Computed values

- zinc-blende MgSe, substitutional Rh on the Mg site, 3.7% Rh substitution: PBEsol net spin moment of the cell 3 μB, largest spin moment on one atom 1.597 μB
- Hf3ZrO8 (space group Pm), P substituting for O (site 2 of 8), 1 in 16: BEEF-vdW net spin moment of the cell 0.998 μB, largest spin moment on one atom 0.274 μB
- PbCs2SbH (space group P2_1/m, no. 11), substitutional Sn on the Sb site, 1-in-8 replacement: HSE06 net spin moment of the cell 1 μB, largest spin moment on one atom 0.364 μB
- 2H-SnS2 (space group P-3m1, no. 164), substitutional Au on the Sn site, 1-in-9 replacement: LDA (remark: doubtful) net spin moment of the cell 0.333 μB, largest spin moment on one atom 0.101 μB
- SnFeRuZr (space group F-43m, no. 216), neutral Sn vacancy, 32 atoms per supercell: r2SCAN+rVV10 (remark: doubtful: the moment doesn't fit the electron count, so bands are partly filled on this k-mesh) net spin moment of the cell 15.87 μB, largest spin moment on one atom 2.442 μB
- HgZn5S4Se2 (space group P3m1), As substituting for S (site 1 of 4), 1 in 16: N12 (remark: doubtful: the moment doesn't fit the electron count, so bands are partly filled on this k-mesh) net spin moment of the cell 0.538 μB, largest spin moment on one atom 0.092 μB
- TiMgSiO5 (space group P1, no. 1), substitutional Bi on the Mg site (site 2 of 2), 1-in-4 replacement: r2SCAN net spin moment of the cell 1 μB, largest spin moment on one atom 0.387 μB
- Zn3HgCd3S7 (space group R3m, no. 160), neutral Zn vacancy (site 3 of 3), 42 atoms per supercell: r2SCAN (remark: doubtful: the moment doesn't fit the electron count, so bands are partly filled on this k-mesh) net spin moment of the cell 1.785 μB, largest spin moment on one atom 0.305 μB
- Ga5Fe (space group I4/mcm, no. 140), substitutional In on the Ga site (2-fold site), 1-in-20 replacement: PBEsol+SOC (remark: doubtful) net spin moment of the cell 2.123 μB, largest spin moment on one atom 0.761 μB
- Sn6SiO8 (space group I-4m2, no. 119), substitutional Zr on the Sn site, 1-in-12 replacement: PBEsol (remark: doubtful: the moment doesn't fit the electron count, so bands are partly filled on this k-mesh) net spin moment of the cell 0.597 μB, largest spin moment on one atom 0.041 μB
- wolframite-type TaGaO4 (space group P2/c, no. 13), substitutional Ca on the Ga site, 1-in-4 replacement: r2SCAN net spin moment of the cell 1 μB, largest spin moment on one atom 0.172 μB
- ordered Ba0.75Ca0.25F2 (space group I4/mmm, no. 139), neutral F vacancy, 24 atoms per supercell: PBEsol+D3 (remark: doubtful) net spin moment of the cell 0.003 μB, largest spin moment on one atom 0.000 μB